Calculated properties

r2SCAN predicts that GdSb2O4Cl (No. 123) has a m* of holes parallel to the (001) plane of 0.69 m0 and a hole effective mass along [001] of 1.9 m0.

r2SCAN predicts that AuRhSr2 (No. 11) has a single-crystal elastic constant C11 of 70.6 GPa, a single-crystal elastic constant C12 of 38.8 GPa, a single-crystal elastic constant C13 of 27.2 GPa, a single-crystal elastic constant C22 of 65.8 GPa, a single-crystal elastic constant C23 of 28.8 GPa and a single-crystal elastic constant C33 of 65.1 GPa.

r²SCAN+rVV10 predicts that Sc2NaKCl8 (No. 10) has a shortest Sc–Cl distance of 2.42 Å, a shortest Na–Cl distance of 2.76 Å and a shortest K–Cl distance of 2.93 Å.

r2SCAN predicts that HgCaSi (No. 63) has a real part of the dielectric constant at a wavelength of 633 nm of 4.8 and an absorptive part ε2 of the complex permittivity for 633 nm light of 16.

r²SCAN+U gives MnGe(SO4)3 (R3c) an unsigned quadrupole coupling constant (QCC) of Ge of 5.23 MHz, a highest ν_NQR(Ge) of 0.871 MHz, a principal component of the electric field gradient at the sulfur site of -4.38 ×10²¹ V/m², an asymmetry parameter η of the S EFG tensor of 0.31, an unsigned quadrupole coupling constant (QCC) of S of 7.35 MHz and a highest ν_NQR(S) of 3.73 MHz.

r²SCAN+rVV10 predicts that C21H15NO3 (No. 2) has a V/N of 9.2 Å³/atom.

r2SCAN predicts that CuScSi (No. 189) has an Im ε_inter at ħω = 3 eV of 16 and an Im ε_inter at ħω = 5 eV of 8.8.

r2SCAN gives TiPaNaO5 (No. 15) a V/N of 16.4 Å³/atom.

r²SCAN+rVV10 predicts that TlPbBr3 (R3c) has a mean Bader atomic volume of thallium of 35.5 Å^3, a mean Bader atomic volume of lead of 25.5 Å^3 and a mean Bader atomic volume of bromine of 41.0 Å^3.

r2SCAN predicts that InPd4Nb (No. 12) has a resistivity–mean free path product along the worst axis of 20.8 ×10⁻¹⁶ Ω m².

r2SCAN gives Ga5PtPdCa (No. 44) a reflectance at 450 nm of 60 %, a reflectance at 550 nm of 65 %, a reflectance at 633 nm of 68 % and a reflectance at 650 nm of 68 %.

r2SCAN gives CuCaN (No. 123) an Im ε_inter at ħω = 3 eV of 6.0 and an Im ε_inter at ħω = 5 eV of 3.0.